Calculated properties

magnesium aluminum oxide spinel, Mn at the Mg position by HSE06 (remark: this method missed its lab check on levels) → emission linewidth at 300 K for electron capture by the +1 charge state 0.88 eV
Al$_8$SbAs$_7$ (F-43m), Mo in an interstitial position, an ordered alloy by HSE06 (remark: a lower state may be missing; this method missed its lab check on levels) → luminescence band width at 300 K for capture of a hole by the defect with charge 0 0.26 eV
ZrSiO4 (I41/amd), interstitial Ru by DD-RSH-CAM (remark: a lower state may be missing; this method missed its lab check on levels) → luminescence band width at 300 K for capture of a hole by the defect with charge +1 0.87 eV
cubic lanthanum(III) oxide (Ia-3), Ar in an interstitial position by HSE06 (remark: the carriers may be the host's own; a lower state may be missing; this method missed its lab check on levels) → luminescence band width at 300 K for capture of a hole by the defect with charge -1 0.58 eV
bixbyite scandium(III) oxide, Li at the Sc position, on the 8a site with 6 O neighbours at a mean 2.12 Å by DD-RSH-CAM → emission linewidth at 300 K for electron capture by the -1 charge state 0.76 eV
MgZn$_3$Se$_4$ (P-43m), Sb at the Se position, an ordered alloy by HSE06 (remark: not checked against measurements) → emission linewidth at 300 K for electron capture by the 0 charge state 0.39 eV
YAl$_3$N$_4$ (Cm), Mn at the Al position, an ordered alloy, on the 2a site with 4 N neighbours at a mean 1.95 Å by DD-RSH-CAM (remark: this method missed its lab check on levels) → emission linewidth at 300 K for electron capture by the 0 charge state 0.63 eV
BN (F-43m), K on B's site by DD-RSH-CAM (remark: not converged with the cell's size) → emission linewidth at 300 K for electron capture by the -1 charge state 0.75 eV
MgZnO2 (Pmc21), K on Mg's site, an ordered alloy by DD-RSH-CAM (remark: this method missed its lab check on levels) → emission linewidth at 300 K for electron capture by the 0 charge state 0.67 eV
Al$_7$BN$_8$ (Cm), Ni at the B position, an ordered alloy by DD-RSH-CAM (remark: this method missed its lab check on levels) → emission linewidth at 300 K for electron capture by the 0 charge state 0.68 eV
cadmium telluride, Ta at the Cd position by DD-RSH-CAM → emission linewidth at 300 K for electron capture by the +2 charge state 0.25 eV
CuAu-ordered GaAlAs$_2$, Br at the As position, an ordered alloy by DD-RSH-CAM (remark: a charge may not be stable) → luminescence band width at 300 K for capture of a hole by the defect with charge +1 0.38 eV